formula & case & theory & remark & result \\
\hline
a-SiO$_{2}$ (4.1 OH/nm²) & etch step (*O)3SiF + CF2(g) → (*O)2SiF-CF2-*O (CF2 inserting into the Si-O back bond), at a site with one Si that starts bonded to F at 1.56, O at 1.61, O at 1.62 and O at 1.63 Å, whose 1.61 Å bond breaks, 1.45 nm² cell & transition-state theory on RPBE//r2SCAN+rVV10 & r2SCAN+rVV10 missed its lab check on barriers; one patch of a glass that a learned potential made; one site of one small amorphous model; the surface is metastable, as it has a lower form & log10 of the rate of crossing the barrier in s⁻¹ (from the gas at 1 Torr, per free site, 25 °C) -12.8; log10 of the rate of crossing the barrier in s⁻¹ (from the gas at 1 Torr, per free site, 250 °C) -7.1; log10 of the rate of crossing the barrier in s⁻¹ (from the gas at 1 Torr, per free site, 600 °C) -3.9 \\
Si(100)-(2×1) with H-Si-Si-H surface dimers & reaction Si-H* + SiHCl3 → Si-SiHCl2* + HCl (ligand exchange on a hydrogen-ended surface), 1.18 nm² cell & transition-state theory on r2SCAN+rVV10 & not checked against measurements & log10 of the rate of crossing the barrier in s⁻¹ (from the gas at 1 Torr, per free site, 100 °C) -20.6; log10 of the rate of crossing the barrier in s⁻¹ (from the gas at 1 Torr, per free site, 200 °C) -15.9; log10 of the rate of crossing the barrier in s⁻¹ (from the gas at 1 Torr, per free site, 300 °C) -12.8; log10 of the rate of crossing the barrier in s⁻¹ (from the gas at 1 Torr, per free site, 400 °C) -10.5; log10 of the rate constant of crossing the barrier in s⁻¹ (from the adsorbed state, 100 °C) -12.5; log10 of the rate constant of crossing the barrier in s⁻¹ (from the adsorbed state, 200 °C) -7.2 \\